Simulation summary

We ran r2SCAN on Pd substituting for Pt (site 2 of 3) in ZrTi4Pt3Si8 [Pm] (1 in 6) and found that its energy of substitution is 0.21 eV.
When Cs6Na3Ir3O2Cl16 [P-1] (far pair) is calculated with HSE06, the calculated largest gap near EF is 2.141 eV, the calculated HOMO-LUMO energy gap ΔEHL is 2.141 eV, the net magnetic moment of the simulation cell (spin only) is 2 Bohr magnetons, the maximum spin magnetic moment on a single atom is 0.545 Bohr magnetons and the E_int of the pair (< 0 for attraction) is -0.050 eV.
When neutral Au on the Al site (Au_{Al}) in Pd4Au3Al intermetallic [I4/mmm, no. 139] (32-atom cell, chemical potentials of the pure elements) is calculated with OFR2 (remark: doubtful: it includes the strain energy of another functional's geometry), the defect formation energy is 2.11 eV.
We ran r2SCAN on Rb4Al3InGa2 intermetallic [Imm2, no. 44] (remark: doubtful: the gap is so narrow that the bands may be inverted) and found that its CBM effective mass is 0.21 m₀.